Calculated properties

When tetragonal W7Nb (P-4m2, no. 115) is calculated with rVV10, the calculated energy band gap is 0.00 eV.